crystal; symmetry; system; functional; remark; substitution energy [eV]
Ge3Se2Te; #11; sulfur substitutional on tellurium, 1 out of 8; DFT-PBEsol; -; -0.33
Mg2YCu2Ge2; #166; antimony substitutional on germanium, 1 out of 8; DFT-HSE06; doubtful: it includes the strain energy of another functional's geometry; 0.39
LuF3; Pm-3m; O substituting for F, 1 in 24; SevenNet-l3i5 (machine-learned potential); -; 4.31
Ni6SbTe2; I4mm; Br substituting for Te (8-fold site), 1 in 8; DFT-HSE06; doubtful: it includes the strain energy of another functional's geometry; 1.60
Ge3Si8C; #156; arsenic substitutional on silicon (site 5 of 8), 1 out of 32; DFT-PBEsol; -; 0.03
Y5As3; P63/mcm; Sc substituting for Y (15-fold site), 1 in 20; DFT-PBEsol; -; 0.30
ZnS; #156; sodium substitutional on zinc (site 2 of 8), 1 out of 24; DFT-PBEsol; -; 1.27
AgAl7; #225; lithium substitutional on silver, 1 out of 4; WC; doubtful: it includes the strain energy of another functional's geometry; -0.18
zinc-blende InSb; -; sulfur substitutional on antimony, 1 out of 16; vdW-DF3-opt1; -; -0.60
TiTa2; #139; hafnium substitutional on tantalum, 1 out of 18; DFT-r2SCAN; -; 0.18
TaWSe4; #187; antimony substitutional on tungsten, 1 out of 4; rev-vdW-DF2; -; 3.53
CaCuSb; #194; tin substitutional on antimony, 1 out of 8; PET-MAD-S 1.6 (machine-learned potential); -; 1.17
La3CuSiS7; #173; tellurium substitutional on sulfur (site 2 of 3), 1 out of 14; DFT-r2SCAN; -; 1.69
HfPt2S3Se3; -; tellurium substitutional on sulfur (site 2 of 3) in a sheet, 1 out of 9; r2SCAN+rVV10; -; 0.05
Cr2Rh; #227; vanadium substitutional on chromium, 1 out of 16; PET-OMat-S (machine-learned potential); -; -0.38
Mg2Ga; #159; silicon substitutional on gallium (9-fold site), 1 out of 18; vdW-DF-cx; doubtful: it includes the strain energy of another functional's geometry; 0.18
stannite Cu2CdGeSe4; -; rhodium substitutional on germanium, 1 out of 4; DFT-r2SCAN; -; 1.15
chalcopyrite MgGeAs2; -; copper substitutional on germanium, 1 out of 10; PET-OMat-S (machine-learned potential); -; 1.65
V5S8; C2/m; In substituting for V (site 3 of 3), 1 in 10; DFT-r2SCAN; -; 1.54
Au3Cu; Pm-3m; Hf substituting for Cu, 1 in 8; SevenNet-l3i5 (machine-learned potential); -; -1.70
La3RuTe2; #139; potassium substitutional on lanthanum (6-fold site), 1 out of 15; PET-MAD-S 1.6 (machine-learned potential); -; 1.28
MnGa4; #166; tungsten substitutional on manganese, 1 out of 6; DFT-r2SCAN; -; 0.63
Ta2Nb4CN5; #187; antimony substitutional on nitrogen (site 1 of 3), 1 out of 20; MACE-MPA-0 (machine-learned potential); -; 8.63
CsCl-type RhIn; -; antimony substitutional on rhodium, 1 out of 16; DFT-HSE06; -; 4.02
FeGa3; #136; cobalt substitutional on iron, 1 out of 8; SevenNet-0 (machine-learned potential); -; -0.08
In6AlPAs6; #44; silicon substitutional on arsenic (site 3 of 3), 1 out of 12; PET-OMat-S (machine-learned potential); -; 1.37
monoclinic wolframite-type CuWO4; P2/c; Y substituting for W, 1 in 4; GAM; "not the ground state; doubtful: it includes the strain energy of another functional's geometry"; 1.61
γ′-TiCo3; -; nickel substitutional on cobalt, 1 out of 24; DFT-PBEsol; -; -0.25
Be2H4BNO3F2; #146; silicon substitutional on boron, 1 out of 4; SevenNet-l3i5+D3(BJ) (machine-learned potential); -; 1.77
D024 TiPd3; -; gold substitutional on titanium (site 2 of 2), 1 out of 12; SevenNet-0 (machine-learned potential); -; 1.75
In2SnTe; #122; germanium substitutional on tin, 1 out of 8; SevenNet-0 (machine-learned potential); -; 0.01
Sr2Cu4GeAs3; #21; calcium substitutional on strontium, 1 out of 6; MACE-MPA-0 (machine-learned potential); -; 0.13